Computed values

Fe$_5$Pt$_4$Ni [P4/mmm], -1.5% uniaxial strain along [001]
functional: HSE06
net magnetic moment: 1.92 μB/atom

Mn$_2$Fe$_2$Ni$_3$ [R3m], at 10 GPa
functional: PBEsol
net magnetic moment: 0.39 μB/atom

Li$_4$CrFe$_3$O$_8$ [P2/m], -0.8% biaxial strain in the (001) plane
functional: r2SCAN
net magnetic moment: 1.12 μB/atom

Sr2ZrIrO6 [C2/m]
functional: MS-B86bl
net magnetic moment: 0.10 μB/atom